Simulation summary

Within r2SCAN meta-GGA, orthorhombic NbCoP in #62 is found to have a largest atomic moment of 0.74 μB, a magnetisation of 0.23 T, a size of the spin polarisation at Fermi level of 17 % and a lead of parallel spins over the best other order of 19 meV per magnetic atom. orthorhombic AgNbO4 in #71 was studied in r2SCAN meta-GGA, where its formation energy equals -1.47 eV/atom.